Computed values

TiIn<sub>3</sub> (I4/mmm) was studied in hybrid DFT (HSE06), where its bulk elastic modulus equals 84 GPa.

Cu<sub>2</sub>GeSSe<sub>2</sub> (Cmc2<sub>1</sub>) was studied in DFT (PBEsol), where its bulk elastic modulus equals 74 GPa.

Within DFT (PBEsol), Mn3Ir (Pm-3n) (remark: not the ground state) is found to have a bulk elastic modulus of 272 GPa.

Within N12, BeHg<sub>3</sub>Te<sub>4</sub> (P-4m2) is found to have a bulk elastic modulus of 41 GPa.

CsRbNaIrCl6 (F-43m) was studied in vdW-DF3-opt2, where its bulk elastic modulus equals 29 GPa.

Within DFT (LDA), chalcopyrite ZnGeSb<sub>2</sub> is found to have a bulk elastic modulus of 55 GPa.

Within hybrid DFT (HSE06), W2MoPd (P4/mmm) is found to have a bulk elastic modulus of 286 GPa.

Within DFT (PBEsol), CuAgCdSnS<sub>4</sub> (I-4) is found to have a bulk elastic modulus of 68 GPa.

InGeSb<sub>2</sub> (R-3m) was studied in DFT (PBEsol), where its bulk elastic modulus equals 62 GPa.

SnPt<sub>2</sub>Se<sub>6</sub> (R-3) was studied in rVV10 (remark: doubtful: it relaxed to a cell whose proportions differ from the given one's by over 8%), where its bulk elastic modulus equals 42 GPa.

Y<sub>3</sub>SeS<sub>2</sub> (P-3m1) was studied in DFT (PBEsol), where its bulk elastic modulus equals 97 GPa.

VW2N3 (R32) was studied in PET-MAD-S 1.6 (machine-learned potential), where its bulk elastic modulus equals 329 GPa.

Within GFN1-xTB (tight binding), In2Ga3AlP6 (P-4m2) is found to have a bulk elastic modulus of 72 GPa.

Within DFT (PBEsol), ordered Sn<sub>0.2</sub>Si<sub>0.8</sub> (Imma) is found to have a bulk elastic modulus of 80 GPa.

Within DFT (PBEsol), TaNbCN (Pmm2) is found to have a bulk elastic modulus of 320 GPa.

Within DFT (PBEsol), ordered In<sub>0.5</sub>Al<sub>1.5</sub>O<sub>3</sub> (R-3) is found to have a bulk elastic modulus of 182 GPa.

Zn<sub>4</sub>Si (Im-3m) was studied in DFT (PBEsol), where its bulk elastic modulus equals 67 GPa.

Within MACE-MPA-0 (machine-learned potential), BaGd<sub>2</sub>O<sub>3</sub> (P-3m1) (remark: not the ground state) is found to have a bulk elastic modulus of 86 GPa.

Ga<sub>3</sub>PAsSb (C222<sub>1</sub>) was studied in PET-OMAD-S (machine-learned potential), where its bulk elastic modulus equals 62 GPa.

Within PET-MAD-S 1.6 (machine-learned potential), Pt<sub>6</sub>Ag<sub>2</sub>B (Fm-3m) is found to have a bulk elastic modulus of 185 GPa.

Within SevenNet-l3i5 (machine-learned potential), ScIn3S6 (R3) is found to have a bulk elastic modulus of 72 GPa.

Within hybrid DFT (HSE06), Ta<sub>3</sub>CuZn<sub>2</sub> (P4/mmm) is found to have a bulk elastic modulus of 169 GPa.

TiMoCu<sub>2</sub>Ge<sub>4</sub> (P4mm) was studied in DFT (PBEsol), where its bulk elastic modulus equals 150 GPa.

ZrNbGaC (P-6m2) was studied in DFT (PBEsol), where its bulk elastic modulus equals 166 GPa.